Al3Pt2Ca2 (space group No. 12) | DFT (r2SCAN) | interband ε2 at 0.5 eV: 45 | interband ε2 at 0.75 eV: 32 | interband ε2 at 1 eV: 28 | interband ε2 at 1.25 eV: 24 | interband ε2 at 1.5 eV: 17 | interband ε2 at 2 eV: 12
In6Cu6Sc (space group No. 71) | DFT (r2SCAN) | interband ε2 at 3 eV: 16 | interband ε2 at 5 eV: 5.7
Ba2MgIn3 (space group Fmmm) | DFT (r2SCAN) | interband ε2 at 3 eV: 9.1 | interband ε2 at 5 eV: 4.6
Zr6PtBi2 (space group P-62m) | DFT (r2SCAN) | interband ε2 at 0.5 eV: 45 | interband ε2 at 0.75 eV: 34 | interband ε2 at 1 eV: 30 | interband ε2 at 1.25 eV: 31 | interband ε2 at 1.5 eV: 33 | interband ε2 at 2 eV: 21
Ni4SrAs2 (space group No. 166) | DFT (r2SCAN) | interband ε2 at 3 eV: 6.8 | interband ε2 at 5 eV: 6.8
Al3Cu4 (space group No. 148) | DFT (r2SCAN) | interband ε2 at 3 eV: 17 | interband ε2 at 5 eV: 5.6
SrRhGe (space group P213) | DFT (r2SCAN) | interband ε2 at 0.5 eV: 25 | interband ε2 at 0.75 eV: 18 | interband ε2 at 1 eV: 14 | interband ε2 at 1.25 eV: 17 | interband ε2 at 1.5 eV: 19 | interband ε2 at 2 eV: 17
Ir8Ca3B6 (space group No. 69) | DFT (r2SCAN) | interband ε2 at 3 eV: 14 | interband ε2 at 5 eV: 8.3
AlTi2N (space group No. 166) | DFT (r2SCAN) | interband ε2 at 0.5 eV: 38 | interband ε2 at 0.75 eV: 36 | interband ε2 at 1 eV: 30 | interband ε2 at 1.25 eV: 27 | interband ε2 at 1.5 eV: 23 | interband ε2 at 2 eV: 19
Ni5Cr (space group No. 189) | DFT (r2SCAN) | interband ε2 at 0.5 eV: 124 | interband ε2 at 0.75 eV: 78 | interband ε2 at 1 eV: 74 | interband ε2 at 1.25 eV: 52 | interband ε2 at 1.5 eV: 39 | interband ε2 at 2 eV: 24
Pt2PdHf (space group No. 123) | DFT (r2SCAN) | interband ε2 at 0.5 eV: 0.10 | interband ε2 at 0.75 eV: 1.6 | interband ε2 at 1 eV: 3.6 | interband ε2 at 1.25 eV: 11 | interband ε2 at 1.5 eV: 18 | interband ε2 at 2 eV: 40
PbCdEu (space group No. 186) | DFT (r2SCAN) | interband ε2 at 3 eV: 15 | interband ε2 at 5 eV: 4.6
Rh6Y2SiB (space group No. 225) | DFT (r2SCAN) | interband ε2 at 0.5 eV: 4.4 | interband ε2 at 0.75 eV: 3.5 | interband ε2 at 1 eV: 13 | interband ε2 at 1.25 eV: 25 | interband ε2 at 1.5 eV: 37 | interband ε2 at 2 eV: 28
SrLaPt8B2 (space group P6/mmm) | DFT (r2SCAN) | interband ε2 at 3 eV: 15 | interband ε2 at 5 eV: 6.0
In9Sc2Y (space group No. 123) | DFT (r2SCAN) | interband ε2 at 0.5 eV: 45 | interband ε2 at 0.75 eV: 21 | interband ε2 at 1 eV: 41 | interband ε2 at 1.25 eV: 43 | interband ε2 at 1.5 eV: 40 | interband ε2 at 2 eV: 27
Zn2Pd4Ca (space group No. 69) | DFT (r2SCAN) | interband ε2 at 3 eV: 10 | interband ε2 at 5 eV: 4.7
Ni7HfP2 (space group No. 139) | DFT (r2SCAN) | interband ε2 at 3 eV: 15 | interband ε2 at 5 eV: 8.3
Ga2Nb2Ti (space group No. 127) | DFT (r2SCAN) | interband ε2 at 3 eV: 16 | interband ε2 at 5 eV: 11
Ir4RhW (space group No. 65) | DFT (r2SCAN) | interband ε2 at 0.5 eV: 108 | interband ε2 at 0.75 eV: 93 | interband ε2 at 1 eV: 72 | interband ε2 at 1.25 eV: 54 | interband ε2 at 1.5 eV: 47 | interband ε2 at 2 eV: 47
AlAgAu2 (space group No. 123) | DFT (r2SCAN) | interband ε2 at 3 eV: 4.9 | interband ε2 at 5 eV: 4.4
Ir7Rh (space group No. 225) | DFT (r2SCAN) | interband ε2 at 0.5 eV: 69 | interband ε2 at 0.75 eV: 61 | interband ε2 at 1 eV: 46 | interband ε2 at 1.25 eV: 39 | interband ε2 at 1.5 eV: 35 | interband ε2 at 2 eV: 35
InLa7 (space group No. 225) | DFT (r2SCAN) | interband ε2 at 0.5 eV: 156 | interband ε2 at 0.75 eV: 100 | interband ε2 at 1 eV: 78 | interband ε2 at 1.25 eV: 38 | interband ε2 at 1.5 eV: 28 | interband ε2 at 2 eV: 23
Ag3Pd2La3 (space group No. 63) | DFT (r2SCAN) | interband ε2 at 3 eV: 9.9 | interband ε2 at 5 eV: 6.1
In4CuRhSc2 (space group No. 38) | DFT (r2SCAN) | interband ε2 at 3 eV: 16 | interband ε2 at 5 eV: 8.6